compound, space group, case, theory, remark, result
Zr₃Cu₄Ge₂, P-62m, r2SCAN structure, r2SCAN, -, ballistic conductance per unit area across the (0001) plane 0.206 ×10¹⁵ S/m²; ballistic conductance per unit area across the (10-10) plane 0.221 ×10¹⁵ S/m²; ballistic conductance per unit area across the (11-20) plane 0.220 ×10¹⁵ S/m²; ballistic conductance per unit area across the (10-11) plane 0.228 ×10¹⁵ S/m²
alpha-ZrSi, -, "r2SCAN structure, axes b < c < a", r2SCAN, -, ballistic conductance per unit area across the (111) plane 0.244 ×10¹⁵ S/m²
LuPd₂Ge, Pnma, "r2SCAN structure, axes c < b < a", LAK, -, ballistic conductance per unit area across the (001) plane 0.184 ×10¹⁵ S/m²; ballistic conductance per unit area across the (100) plane 0.193 ×10¹⁵ S/m²; ballistic conductance per unit area across the (010) plane 0.309 ×10¹⁵ S/m²; ballistic conductance per unit area across the (110) plane 0.247 ×10¹⁵ S/m²; ballistic conductance per unit area across the (101) plane 0.195 ×10¹⁵ S/m²; ballistic conductance per unit area across the (011) plane 0.233 ×10¹⁵ S/m²
NbRuB, Pmma, "r2SCAN structure, axes b < c < a", PBEsol, -, ballistic conductance per unit area across the (111) plane 0.672 ×10¹⁵ S/m²
CsCl-type AgZn, -, -, r2SCAN, not checked against measurements, ballistic conductance per unit area across the (001) plane 0.921 ×10¹⁵ S/m²; ballistic conductance per unit area across the (110) plane 0.899 ×10¹⁵ S/m²; ballistic conductance per unit area across the (111) plane 0.953 ×10¹⁵ S/m²; direction-averaged specific Sharvin conductance 0.921 ×10¹⁵ S/m²
YNi₄B, P6/mmm, r2SCAN structure, r²SCAN with spin–orbit coupling, -, ballistic conductance per unit area across the (0001) plane 0.629 ×10¹⁵ S/m²; ballistic conductance per unit area across the (10-10) plane 0.329 ×10¹⁵ S/m²; ballistic conductance per unit area across the (11-20) plane 0.332 ×10¹⁵ S/m²; ballistic conductance per unit area across the (10-11) plane 0.477 ×10¹⁵ S/m²
V₃B₄, Immm, -, r²SCAN with spin–orbit coupling, not checked against measurements, ballistic conductance per unit area across the (001) plane 0.720 ×10¹⁵ S/m²; ballistic conductance per unit area across the (100) plane 0.890 ×10¹⁵ S/m²; ballistic conductance per unit area across the (010) plane 0.785 ×10¹⁵ S/m²; ballistic conductance per unit area across the (110) plane 0.800 ×10¹⁵ S/m²; ballistic conductance per unit area across the (101) plane 0.883 ×10¹⁵ S/m²; ballistic conductance per unit area across the (011) plane 0.781 ×10¹⁵ S/m²
Mo₂N, I4₁/amd, r2SCAN structure, PBEsol, the lattice has imaginary phonons at 295 K in one or more functionals, ballistic conductance per unit area across the (001) plane 0.872 ×10¹⁵ S/m²; ballistic conductance per unit area across the (100) plane 0.958 ×10¹⁵ S/m²; ballistic conductance per unit area across the (110) plane 0.950 ×10¹⁵ S/m²; ballistic conductance per unit area across the (101) plane 0.945 ×10¹⁵ S/m²; ballistic conductance per unit area across the (111) plane 0.950 ×10¹⁵ S/m²
NbOsTe₄, Pmn2₁, "r2SCAN structure, axes a < b < c", r²SCAN with spin–orbit coupling, "without dispersion, so weakly bound layers or chains may lie too far apart", ballistic conductance per unit area across the (111) plane 0.199 ×10¹⁵ S/m²
LuAgSi, P-62m, r2SCAN structure, PBEsol, -, ballistic conductance per unit area across the (0001) plane 0.146 ×10¹⁵ S/m²; ballistic conductance per unit area across the (10-10) plane 0.0944 ×10¹⁵ S/m²; ballistic conductance per unit area across the (11-20) plane 0.0918 ×10¹⁵ S/m²; ballistic conductance per unit area across the (10-11) plane 0.137 ×10¹⁵ S/m²
TiP-type HfAs, -, r2SCAN structure, r²SCAN with spin–orbit coupling, -, ballistic conductance per unit area across the (0001) plane 0.167 ×10¹⁵ S/m²; ballistic conductance per unit area across the (10-10) plane 0.235 ×10¹⁵ S/m²; ballistic conductance per unit area across the (11-20) plane 0.241 ×10¹⁵ S/m²; ballistic conductance per unit area across the (10-11) plane 0.233 ×10¹⁵ S/m²
W₂OsB₂, Pnnm, "r2SCAN structure, axes c < a < b", HSE06, -, ballistic conductance per unit area across the (001) plane 0.620 ×10¹⁵ S/m²; ballistic conductance per unit area across the (100) plane 0.407 ×10¹⁵ S/m²; ballistic conductance per unit area across the (010) plane 0.476 ×10¹⁵ S/m²; ballistic conductance per unit area across the (110) plane 0.440 ×10¹⁵ S/m²; ballistic conductance per unit area across the (101) plane 0.586 ×10¹⁵ S/m²; ballistic conductance per unit area across the (011) plane 0.609 ×10¹⁵ S/m²
A15 V₃Co, -, r2SCAN structure, HSE06, -, ballistic conductance per unit area across the (001) plane 0.436 ×10¹⁵ S/m²; ballistic conductance per unit area across the (110) plane 0.464 ×10¹⁵ S/m²; ballistic conductance per unit area across the (111) plane 0.480 ×10¹⁵ S/m²
phi-AgIn2, I4/mcm, r2SCAN structure, r²SCAN with spin–orbit coupling, -, ballistic conductance per unit area across the (001) plane 0.795 ×10¹⁵ S/m²; ballistic conductance per unit area across the (100) plane 0.790 ×10¹⁵ S/m²; ballistic conductance per unit area across the (110) plane 0.729 ×10¹⁵ S/m²; ballistic conductance per unit area across the (101) plane 0.762 ×10¹⁵ S/m²; ballistic conductance per unit area across the (111) plane 0.779 ×10¹⁵ S/m²
TaNiTe2, Pmna, "r2SCAN structure, axes c < b < a", r²SCAN with spin–orbit coupling, "without dispersion, so weakly bound layers or chains may lie too far apart", ballistic conductance per unit area across the (111) plane 0.211 ×10¹⁵ S/m²
Pt2Si, I4/mmm, r2SCAN structure, r2SCAN, -, ballistic conductance per unit area across the (001) plane 0.985 ×10¹⁵ S/m²; ballistic conductance per unit area across the (100) plane 0.499 ×10¹⁵ S/m²; ballistic conductance per unit area across the (110) plane 0.543 ×10¹⁵ S/m²; ballistic conductance per unit area across the (101) plane 0.697 ×10¹⁵ S/m²; ballistic conductance per unit area across the (111) plane 0.628 ×10¹⁵ S/m²